MS2 gives Ag2Li7 (space group P-31m, trigonal) (remark: doubtful: it includes the strain energy of another functional's geometry) a formation enthalpy of -0.1 eV per atom.